Computed values

When Cu3 Sc3 Se8 Si1 (P$\bar{4}$, No. 81) is calculated with DFT-HSE06, the D$_{calc}$ is 4.349 g/cm3, the mean nearest-neighbour (NN) spacing is 2.429 Å, the cell length a is 5.812 Å, the c is 11.14 Å and the mean bond length between the Sc site and its 4 nearest neighbours is 2.577 Å.